[Sc(NO₃)(H₂O)₅]²⁺ in aqueous solution (pentagonal bipyramidal, singlet, ligand bound by 2 O; ligand, in any protonation state: nitrate) was studied in B3LYP-D4/C-PCM with no outer waters, where its shortest Sc–O bond distance to the ligand equals 2.246 Å, its longest bond length from Sc to the ligand's O equals 2.254 Å, its distance from Sc to the nearest coordinated water oxygen equals 2.135 Å and its d_max(Sc–OH2) equals 2.194 Å.